| Crystal | Space group | expt. | Theory | Result |
|---|---|---|---|---|
| C16H11Cl3O5 | P-1 | - | r2SCAN+rVV10 shifted to the HSE06 gap | refractive index at long wavelengths 1.93; electronic permittivity 3.74; refractive index at 589 nm 2.21; birefringence at long wavelengths 0.570; birefringence at 589 nm 1.062; onset of direct absorption at 1 per μm 2.38 eV |
| Hg3MnTe4 | P-43m | - | r2SCAN+rVV10 shifted to the HSE06 gap | refractive index at long wavelengths 3.21; electronic permittivity 10.3; refractive index at 589 nm 3.82; onset of direct absorption at 1 per μm 0.84 eV; calculated onset above band gap 0.04 eV; onset of direct absorption at 10 per μm 1.95 eV |
| Ba2GeS3F2 | Pnma | - | r2SCAN shifted to the HSE06 gap | refractive index at long wavelengths 2.04; electronic permittivity 4.15; refractive index at 589 nm 2.10; birefringence at long wavelengths 0.094; birefringence at 589 nm 0.105; Abbe number 22 |
| K3CeBr7 | Cm | - | r2SCAN+rVV10 shifted to the HSE06 gap | refractive index at long wavelengths 1.93; electronic permittivity 3.71; refractive index at 589 nm 1.91; birefringence at long wavelengths 0.161; birefringence at 589 nm 0.316; onset of direct absorption at 1 per μm 1.63 eV |
| C3H4N4O | P21/c | - | r2SCAN+rVV10 shifted to the HSE06 gap | refractive index at long wavelengths 1.75; electronic permittivity 3.08; refractive index at 589 nm 1.79; birefringence at long wavelengths 0.413; birefringence at 589 nm 0.449; Abbe number 33 |
| Ni2Co(PO4)2 | P21 | - | r2SCAN+U shifted to the HSE06 gap | refractive index at long wavelengths 1.76; electronic permittivity 3.09; refractive index at 589 nm 1.78; birefringence at long wavelengths 0.061; birefringence at 589 nm 0.065; Abbe number 50 |
| V2Te2O7F2 | P-1 | - | r2SCAN+U+rVV10 shifted to the HSE06 gap | refractive index at long wavelengths 2.04; electronic permittivity 4.16; refractive index at 589 nm 2.09; birefringence at long wavelengths 0.251; birefringence at 589 nm 0.269; Abbe number 29 |
| EuRuO4 | Pbcn | - | r2SCAN shifted to the HSE06 gap | refractive index at long wavelengths 2.54; electronic permittivity 6.45; refractive index at 589 nm 2.95; birefringence at long wavelengths 0.096; birefringence at 589 nm 0.427; onset of direct absorption at 1 per μm 2.52 eV |
| aluminum oxide | P21/m | Al2O3 (corundum, R-3c): refractive index = 1.76 (average value), size of the birefringence = 0.008 (single crystal, visible); Al2O3 (phase not stated): electronic permittivity = 3.1 (square of refractive index) | r2SCAN shifted to the HSE06 gap | refractive index at long wavelengths 1.64; electronic permittivity 2.70; refractive index at 589 nm 1.66; birefringence at long wavelengths 0.023; birefringence at 589 nm 0.023; Abbe number 73 |
| tetrapotassium pyrophosphate | P63/mmc | K4P2O7 (phase not stated): refractive index = 1.502 (at 589 nm, along c) | r2SCAN shifted to the HSE06 gap | refractive index at long wavelengths 1.50; electronic permittivity 2.26; refractive index at 589 nm 1.51; birefringence at long wavelengths 0.002; birefringence at 589 nm 0.002; Abbe number 74 |
| ordered Cs0.2K0.8I | Immm | - | r2SCAN+rVV10 shifted to the HSE06 gap | refractive index at long wavelengths 1.72; electronic permittivity 2.95; refractive index at 589 nm 1.76; birefringence at long wavelengths 0.003; birefringence at 589 nm 0.003; Abbe number 27 |
| CrBr3 | R-3 | - | r2SCAN+U+rVV10 shifted to the HSE06 gap | refractive index at long wavelengths 2.18; electronic permittivity 4.76; refractive index at 589 nm 2.32; birefringence at long wavelengths 0.088; birefringence at 589 nm 0.115; Abbe number 9.6 |